Computed values

## rhombohedral Sn$_{3}$CuAu$_{3}$ in R-3
vdW-DF3-opt1 results
DOS within ~0.4 eV of E$_{F}$: 0.350 states/eV per atom

## tetragonal AgPt$_{2}$Y$_{5}$ in I4/mcm
r2SCAN+SOC results
DOS within ~0.4 eV of E$_{F}$: 0.946 states/eV per atom

## orthorhombic Cu$_{4}$Ca$_{2}$GeAs$_{3}$ in C222, substitutional Pb on the As site (4-fold site), site fraction 1/9
GGA-PBEsol results
DOS within ~0.4 eV of E$_{F}$: 0.264 states/eV per atom

## hexagonal ZnCaSi in P6$_{3}$/mmc, neutral missing Si atom, 24-atom supercell
r2SCAN meta-GGA results
DOS within ~0.4 eV of E$_{F}$: 0.343 states/eV per atom

## BaSrGa6Al2 in P4mm
r2SCAN meta-GGA results
remark: doubtful
DOS within ~0.4 eV of E$_{F}$: 0.275 states/eV per atom

## IrCo6Ni in P-6m2, neutral O interstitial, 24-atom cell
HSEsol results
remark: doubtful: the run may have ended in a false, metastable or unconverged electronic or spin state
DOS within ~0.4 eV of E$_{F}$: 0.316 states/eV per atom
spin polarization P close to the Fermi level: -38.28 %
total spin magnetic moment of the cell: 39.64 μ_B
largest local magnetic moment (spin contribution): 2.139 μ_B

## orthorhombic AlIn$_{2}$Sb$_{3}$ in Pmmn
BLYP results
DOS within ~0.4 eV of E$_{F}$: 0.362 states/eV per atom

## Cu3Au-type Ir$_{3}$V, substitutional Pt on the vanadium site, site fraction 1/8
HISS results
DOS within ~0.4 eV of E$_{F}$: 0.383 states/eV per atom